We ran PET-MAD-S 1.6 (machine-learned potential) on Sn7SiC4Ge4 (Cm) and found that its longitudinal acoustic velocity (polycrystalline average) is 4.889 km/s, its transverse elastic wave velocity in the polycrystal is 2.734 km/s and its Debye temperature from elastic wave velocities is 329.7 K.
We ran PBEsol+DMFT on MnNi2Cu (I4/mmm) and found that its maximum dynamically screened moment of a d shell in the paramagnetic state is 3.341 μ_B and its largest instantaneous d-electron local moment is 3.535 μ_B.
When a (11-20) slab of AuBa2Si (R3m, no. 160) (6.7 Å film) is calculated with r2SCAN meta-GGA, the density of states within about 0.2 eV of the Fermi energy is 0.509 states/eV per atom.
We ran HSEsol on the (010) surface of Mg2AgInS4 (Cm) (4.1 Å film) and found that its IP is 6.62 eV.
When MoCr5ZrP4 (Amm2, no. 38) is calculated with r2SCAN meta-GGA (remark: doubtful: it relaxed to a cell whose proportions differ from the given one's by over 8%), the volume per atom is 13.5 Å³/atom.
When Cu4P4As3N5 (P1) is calculated with r2SCAN meta-GGA, the electron band mass is 0.34 m₀.
We ran DFT (PBEsol) on a neutral La vacancy in LaPtAlSi2 (I4mm) (45-atom cell) and found that its density of states within about 0.4 eV of the Fermi energy is 0.330 states/eV per atom.
When Pd2AuAgSn4 (P-3m1) is calculated with HSE06 hybrid DFT (remark: doubtful: it includes the strain energy of another functional's geometry), the formation energy is -0.34 eV atom⁻¹.
When the (110) surface of FeNi5 (P4/mmm) (5.2 Å film) is calculated with HSE06 hybrid DFT, the density of states within about 0.2 eV of the Fermi energy is 0.227 states/eV per atom, the DOS spin polarization near EF is -0.07 % and the highest spin magnetic moment among all atomic sites is 3.371 μ_B.
When TlPdLa (P31m, no. 157) is calculated with r2SCAN+rVV10, the density of states within about 0.4 eV of the Fermi energy is 0.609 states/eV per atom.
When Sc2NbPt9 (P4/mmm) is calculated with rev-vdW-DF2, the density of states within about 0.4 eV of the Fermi energy is 0.409 states/eV per atom.
When Sn5BaTe6 (C2/m, no. 12) is calculated with r2SCAN meta-GGA, the lattice parameter a is 8.024 Å, the b lattice parameter is 13.77 Å and the c-axis length is 7.950 Å.